{"formula": "BaSr3F8", "sg": "Pm-3m", "xc": "DFT-r2SCAN", "ε_s": 7}
{"formula": "monoclinic Cu2SiS3", "xc": "DFT-r2SCAN", "ε_s": 10}